DFT results

According to RPBE on rescaled r2SCAN geometries, one C atom captured by the Ti monovacancy in RuTi in Pm-3m (C coordinated by 4 Ru and 1 Ti) (remark: not checked against measurements) has an interstitial C–vacancy binding energy without zero-point correction (positive = attractive) of 0.15 eV and an Eb(C–vacancy) for interstitial C (positive = bound, incl. r²SCAN ZPE) of 0.20 eV.